Calculated properties

r2SCAN run on potassium bisulfide (R3m, rhombohedral), Rb on the K site, 1 out of 12 finished: substitution energy = 0.05 eV
PBEsol run on Ge3SiC4 (Cm), P substituting for C (site 3 of 3), 1 in 16 finished: substitution energy = -0.15 eV
HSE06 run on B2 RuAl (Pm-3m), Re substituting for Al, 1 in 16 finished: substitution energy = 0.29 eV
PET-OMat-S (machine-learned potential) run on tetragonal GaCu7Si2 (I4/mmm, No. 139), Pb at the Ga position (PbGa), 1 out of 5 finished: substitution energy = 1.04 eV
SevenNet-0 (machine-learned potential) run on monoclinic hafnium triselenide (HfSe3) (P21/m, No. 11), Mg at the Se position (MgSe) (site 3 of 3), 1 out of 24 (remark: doubtful: it includes the strain energy of another functional's geometry) finished: substitution energy = 1.43 eV
r2SCAN run on tetragonal Ga10PdSr2 (I4/mmm, No. 139), K at the Sr position (KSr), 1 out of 4 finished: substitution energy = 1.45 eV
r²SCAN+SOC run on tetragonal In5Ti2 (P4/mbm, No. 127), Hg at the In position (HgIn) (site 1 of 2), 1 out of 20 (remark: doubtful: it includes the strain energy of another functional's geometry) finished: substitution energy = 0.18 eV
r²SCAN+D3(BJ) run on monoclinic Pt2Hf2Se5Te3 (Pm, No. 6), Cl at the Se position (ClSe) (site 3 of 5), 1 out of 10 finished: substitution energy = -0.58 eV